DFT results

r2SCAN on HSE06 geometries gives substitutional Cd on the Al site in AlN (charge +1, spin 1, about C1 symmetry, nucleus: Al with 4 N at 1.87 to 1.89 Å, 1.89 Å from the atom with the most spin, the higher in isotropic coupling's size of 2 such) a quadrupole coupling eQVzz/h of ²⁷Al of 3.79 MHz and a net spin on the atom (in its Voronoi cell) of -0.001 electrons.